Computed values

Formula & Space group & Case & Functional & Surface energy σ [J m⁻²] \\
\hline
Cu4Al4MoO4(SO4)7 & Cm & (11-1) surface & DFT-r2SCAN & 0.42 \\